Formula  Symmetry  Case  Functional  Remark  Result
bare MgO(100)  -  Si atom (bonded to 2 H and 2 Cl, and to O of the surface) of intact adsorbed SiH2Cl2, coverage 0.71 per nm²  r²SCAN+rVV10  a bond of the surface opens  interatomic distance between bonded Si and H atoms 1.48 Å; interatomic distance between bonded Si and Cl atoms 2.31 Å; distance from adsorbate Si to the bonded surface O atom 1.68 Å; z coordinate relative to the highest non-hydrogen atom of the slab without adsorbate 2.2 Å
Pbca ZrO2 with 6.25% Si cation-site substitution and 1.56% uncompensated O-site vacancies  -  unstressed, disorder represented by a single Zr30Si2O63 quasirandom cell  r²SCAN+rVV10  not checked against measurements  shortest edge length of the pseudo-cubic unit cell 5.023 Å; pseudocubic lattice parameter b_pc, with a_pc ≤ b_pc ≤ c_pc 5.089 Å; longest pseudocubic lattice constant 5.238 Å
gas-phase dissociative electron attachment e⁻ + InCl3(OMe2) → InCl2(OMe2) + Cl⁻  -  -  r²SCAN-D4//ωB97X-D3(BJ)  not checked against measurements  thermodynamic threshold energy at 0 K 0.32 eV
nickel-doped ZrO2 in the polar Pca2_1 phase, Ni on 3.12% of cation sites with compensating V_O on 1.56% of O sites  -  stress-free cell, one SQS of composition Zr31NiO63, uniform +P to -P reversal, polar ↔ spacer layers  HSE06 on r²SCAN+rVV10 geometries  not checked against measurements  energy barrier for polarization reversal 44.8 meV per formula unit
a-InGaZnO4 (low density, 5.53 g/cc)  -  In atom (bonded to 5 O; to 6 O without the defect; 2.30 Å from the defect) at an O vacancy (charge +2; the missing O was bonded to 1 In and 2 Ga; nearest metals In at 2.3 Å, Ga at 2.5 Å, Zn at 2.9 Å, Ga at 3.1 Å and Ga at 3.5 Å)  LAK on r²SCAN geometries  such values missed their lab check, which had only other elements; a learned potential made the glass  QCC C_Q for In-115 238 MHz
CH3C(C)O adsorbed on Mo(110)  -  -  rev-vdW-DF2  -  shortest C–Mo bond length between adsorbate and surface 2.01 Å; shortest O–Mo bond length between adsorbate and surface 2.08 Å; maximum C-C bond length within the adsorbate 1.50 Å; length of the C–H bond in the adsorbed state 1.10 Å; length of the C–O bond in the adsorbed state 1.41 Å
reaction Mo((CH3)3CNH)N* → MoN* + (CH3)3CNH* on Mo/N-terminated β-Mo2N(001)  -  -  harmonic transition-state theory on rev-vdW-DF2  this method missed its lab check on barriers; no saddle, as the path falls straight to the products  200 °C forward rate constant, log10(k/s⁻¹) 2.5; 300 °C forward rate constant, log10(k/s⁻¹) 4.2; 400 °C forward rate constant, log10(k/s⁻¹) 5.3; log₁₀(k_−1/s⁻¹), reverse step, per site with θ = 1 for each reacting adsorbate, T = 300 °C 10.0
GeH4 adsorbed on AlN(0001), with NH2 on three in four of the top Al atoms and NH3 on the rest  -  coverage 1.00 per nm², intact  r²SCAN+rVV10  the slab has an unscreened polarization field  distortion energy of the surface on adsorption 0.00 eV; adsorbate strain energy (distortion/interaction analysis) 0.00 eV; ΔE_int of the deformed adsorbate and slab -0.22 eV; nonlocal correlation contribution to the adsorption energy (dispersion) -0.13 eV; ΔZPE of adsorption 0.03 eV; maximum adsorbate vibrational wavenumber (harmonic approximation) 2169 cm-1
gas-phase ion-pair formation e⁻ + InMe(NMe2) → InMe⁺ + NMe2⁻ + e⁻  -  -  CCSD(T)//ωB97X-D3(BJ)  not checked against measurements  thermodynamic threshold energy at 0 K 7.99 eV
gas-phase dipolar dissociation e⁻ + AlBr3(CO) → AlBr3⁻ + CO⁺ + e⁻  -  -  B2GP-PLYP-D3(BJ)//ωB97X-D3(BJ)  not checked against measurements  thermodynamic threshold energy at 0 K 13.01 eV
β-Si3N4  P63/m  Rh on Si's site, net spin 0 μB at charge +1 and 1 μB at charge 0  r2SCAN meta-GGA  such energies were too low in their lab check  vertical emission energy for radiative electron capture at charge state +1 3.63 eV; vertical defect-to-conduction-band transition energy, initial charge 0 4.85 eV; vertical emission energy for recombination of a valence band hole with the defect in charge state 0 0.14 eV; optical ionization energy (vertical) for hole detrapping from charge +1 1.36 eV
a-TiO2 (4.1 OH/nm²)  -  reaction O-H* + MoO2Cl2 → O-MoO2Cl* + HCl at a full inhibitor layer of aniline (bound by aniline + OH* → C6H6N* + H2O; 2.7 per nm²), less one molecule per cell,, A = 1.46 nm², P = 10 Pa  transition-state theory on r²SCAN+rVV10  not checked against measurements; one patch of a glass that a learned potential made; with estimated vibrations  lg(r_net / s⁻¹) per site, competing pathways excluded, T = 250 °C 3.4; lg(r_net / s⁻¹) per site, competing pathways excluded, T = 400 °C 2.8; lg(r_net / s⁻¹) per site, competing pathways excluded, T = 550 °C 2.2
W5Si3  No. 140  W randomly substituted for Si, c = 6.2/100 per lattice site, or 17% relative to Si sites only, static ions, directional average  r²SCAN + Kubo-Greenwood on PBEsol geometries  not checked against measurements; spin-orbit coupling, which is left out, would probably raise it  residual electrical resistivity 125 micro-ohm cm; ρ_res/c (c = defect concentration) 20 μΩ cm per % of sites
atomic F adsorbed on amorphous Al2O3 with 7.2 F per nm²  -  0.90 adsorbates per nm²  HSE06-D3//r²SCAN+rVV10  not checked against measurements; one small patch, and a learned potential made the glass; the surface is metastable, as it has a lower form; a bond of the surface opens  adsorption energy, negative when adsorption is favourable -2.26 eV; E_ads (vs. ½ F2) -1.48 eV
a-In–Ga–Zn–O with cation ratio In:Ga:Zn = 5:1:3  -  Ga atom (bonded to 4 O at 1.82 to 1.91 Å), quenched sample no. 4, free of defects  r2SCAN meta-GGA  such values missed their lab check; a learned potential made the glass  nuclear quadrupole coupling constant C_Q of ⁷¹Ga 14.3 MHz; asymmetry parameter of the nuclear quadrupole interaction 0.51
organosilicate glass (SiCOH) with CH2 as a quarter of its bridges (modelled as Si32C16O48H32)  -  reaction Si-C + H2 → Si-H + H-C of one molecule with one Si-C bond, at one 1.88 Å bond picked for a low transition state, with the attacked Si bonded to 1 O and 3 C, and the leaving C to 2 H and 2 Si at angles of 107°, 108° and 117° to the bond, at the transition state  r²SCAN+rVV10  the glass is a bond-switching model; other bonds change too  partial-Hessian imaginary frequency (remaining host atoms fixed) 1057 cm-1; Si–C distance (attacked atom to leaving atom) 2.25 Å; interatomic distance from the attacked Si center to the attacking H of the reacting molecule 1.65 Å; distance between the molecule's attacking and transferred hydrogen atoms 1.16 Å; interatomic distance between the departing C and the migrating H 1.34 Å